Computed values

PET-OMat-S (machine-learned potential) predicts that TiW₂Mo₄Al (space group #166) (R3̄m ordering, 50% unlike pairs) has an elastic Debye temperature of 328.6 K.
DFT (PBEsol) predicts that Co₃PtGe₄ (space group #12) has an elastic Debye temperature of 380.7 K.
PET-OMat-S (machine-learned potential) predicts that CrIrZn₄ (space group #12) (remark: not the ground state) has an elastic Debye temperature of 356.5 K.
DFT (PBEsol) gives Ta2V (space group I4/mmm) an elastic Debye temperature of 264.5 K.
DFT (PBEsol) gives CsKZn₂As₂ (space group #164) an elastic Debye temperature of 247.8 K.
DFT-LDA gives Ca2PdH4 (space group I4/mmm) an elastic Debye temperature of 443.0 K.
DFT (PBEsol) gives B₂PSb (space group #122) an elastic Debye temperature of 652.8 K.
DFT (r2SCAN) gives Ag7Sn (space group Fmmm) an elastic Debye temperature of 209.2 K.